Within r²SCAN+rVV10, Rb2AuI8 (space group C2/m) is found to have a nearest-neighbour Au–I distance of 2.64 Å, an I–I nearest-neighbor distance of 2.79 Å and a nearest-neighbour Rb–I distance of 3.67 Å. Cs2PbV2O7 (space group R-3m) was studied in DFT (r2SCAN), where its nearest-neighbour V–O distance equals 1.69 Å, its nearest-neighbour Pb–O distance equals 2.52 Å and its nearest-neighbour Cs–O distance equals 3.23 Å. O9 Ra3 Re2 (space group R$\bar{3}$m) was studied in DFT (r2SCAN), where its nearest-neighbour Re–O distance equals 1.83 Å and its nearest-neighbour Ra–O distance equals 2.82 Å. Ni5Rh5Ir2 (space group C2/m) was studied in DFT (r2SCAN), where its Ni–Ni nearest-neighbor distance equals 2.57 Å, its nearest-neighbour Ni–Ir distance equals 2.58 Å, its nearest-neighbour Ni–Rh distance equals 2.58 Å and its nearest-neighbour Rh–Ir distance equals 2.59 Å.